DFT results

BiCu3Al4O12 (Im-3)
functional: r2SCAN
shear modulus: 144 GPa
tensile modulus: 357 GPa

B3AsO6 (C2/c)
functional: PBEsol
shear modulus: 10 GPa
tensile modulus: 25 GPa

ZnB2O4 (R-3)
functional: r2SCAN
shear modulus: 102 GPa
tensile modulus: 268 GPa

La2Ni2S (R-3m)
functional: r2SCAN
shear modulus: 26 GPa
tensile modulus: 71 GPa

Nb10ZnAl4 (I4/m)
functional: r2SCAN
shear modulus: 62 GPa
tensile modulus: 164 GPa

SrW2O7 (P-1)
functional: r2SCAN
shear modulus: 39 GPa
tensile modulus: 98 GPa

Cs2CaHgF6 (Fm-3m)
functional: r²SCAN+rVV10
shear modulus: 23 GPa
tensile modulus: 61 GPa

YTi31C32 (Pm-3m)
functional: r2SCAN
shear modulus: 184 GPa
tensile modulus: 445 GPa

Th2Bi (I4/mmm)
functional: r²SCAN+rVV10
shear modulus: 22 GPa
tensile modulus: 59 GPa

PtAs2 (Pbca)
functional: r²SCAN+rVV10
shear modulus: 92 GPa
tensile modulus: 230 GPa

Tb2Ni2Zn (Immm)
functional: r2SCAN
shear modulus: 33 GPa
tensile modulus: 90 GPa

DyGaO3 (P63cm)
functional: r2SCAN
shear modulus: 81 GPa
tensile modulus: 210 GPa